{"formula": "amorphous InGaZnO4", "case": "Zn atom (bonded to 4 O; 2.44 Å from the defect) at interstitial H (charge -1; as a hydroxyl; nearest metals Zn at 2.4 Å, Ga at 2.5 Å, Ga at 2.7 Å, Zn at 2.9 Å and Zn at 2.9 Å)", "xc": "r2SCAN", "remark": "such values missed their lab check; a learned potential made the glass; it may ionize in a larger cell; metals trap two of the electrons, and in HSE06 such forms are almost never as stable as charge +1", "⁶⁷Zn quadrupole coupling constant (C_Q) [MHz]": 14.6, "electric field gradient asymmetry parameter": 0.55}